Simulation summary

PBEsol run on CNbTa in #10 finished: unit-cell parameter a = 4.932 Å, unit cell dimension b = 3.102 Å, cell parameter along the c axis = 5.372 Å, density = 11.55 g/cm³, average nearest-neighbor distance = 2.178 Å, conventional unit-cell parameter β = 90.05 deg
PBE run on AlGaN2 in #156, +1% biaxial strain in the (0001) plane finished: total energy per atom referenced to zero strain = 2.947 meV/atom, mean in-plane stress σ∥ (positive = tensile) = 4.086 GPa
r²SCAN run on Ge3Si5 in #38 finished: d_max from Ge to its first coordination shell = 2.406 Å
EAM (force field) run on L12 Pd3Ti finished: bulk elastic modulus = 142 GPa